First-principles data

At the r2SCAN+rVV10 level, the reaction O-H* + Ta(NtBu)(NMe2)3 → O-Ta(NtBu)(NMe2)2* + HNMe2 (first ligand exchange) on α-cristobalite SiO2(101) surface with 4.9 single silanol groups/nm² (1.63 nm² surface cell) shows a TS bond length of the new H-N bond of 1.31 Å, a TS bond length of the new Ta-O bond of 3.59 Å, a TS bond length of the scissile O-H bond of 1.19 Å, a TS bond length of the scissile Ta-N bond of 2.09 Å and a lower limit on νi of the TS imaginary mode of 500 cm^-1.
According to r2SCAN ΔSCF on r2SCAN+rVV10 geometries, a surface Hf atom (bonded to 6 O, and to O of the adsorbate; 3.3 Å below the adsorbate-free surface's top heavy atom; one of 2 alike) beside intact adsorbed Ti(OMe)4 on amorphous HfO2 bearing 6.7 OH groups per square nanometer (0.84 nm⁻² coverage) (remark: its lab check passed, but had no case like this; one small patch, and a learned potential made the glass; a bond of the surface opens; less sure for a transition metal in a compound) has a ΔEB(Hf 4f7/2) relative to the substrate line of -0.02 eV, an initial-state contribution to the Hf 4f7/2 core-level shift relative to the substrate peak of -0.04 eV and a final-state contribution to the Hf 4f7/2 core-level shift relative to the substrate peak of 0.02 eV.